Calculated properties

With r²SCAN, we obtain for a 2D slab of ZrNbS₂Te₂ (strained -1.2% along both in-plane axes) a work function φ of 4.8 eV. Calculations on a 2D slab of ordered ReS₀.₅Se₁.₅ with PBEsol (remark: doubtful) yield a work function φ of 4.2 eV. Calculations on a 2D slab of GaAgSeTe with rSCAN (remark: doubtful) yield a work function φ of 5.7 eV. Calculations on a 2D slab of MoWNbS₆ with vdW-DF-C09 yield a work function φ of 5.9 eV.